Calculated properties

K migration by the vacancy mechanism in RhAl (Pm-3m) (on Rh's site, paired with a vacancy of Rh) was studied in PBEsol on r2SCAN geometries (remark: not checked against measurements; may not be converged with the cell's size), where its solute-vacancy binding energy (positive if they attract) equals 0.20 eV.